Calculated properties

ordered W0.5Mo0.5Se1.75Te0.25 in P3m1, neutral native tellurium interstitial, 36-atom cell by HSEsol -> calculated width of the largest electronic gap close to EF 0.648 eV, calculated HOMO-LUMO energy gap ΔEHL 0.648 eV
Ga6PNAs4 in Cm by LDA -> mixing energy relative to Ga3PAs2 and Ga3NAs2 in the Cm structure 18.56 meV per atom